First-principles data

bare Si(100), with buckled dimers (p(2×2)), one impact of a neutral 35 eV Ar atom, incident along the normal, aimed at a point 0.1 Å from the highest Si atom, on a line that passes 0.10 Å from Si at the top and 1.82 Å from Si 1.4 Å below the top, slab at 0 K; r2SCAN (remark: not checked against measurements; one trajectory, not a mean); lasting energy change (of the relaxed slab and whatever left it, at rest, over the untouched slab and the free projectile) 4.86 eV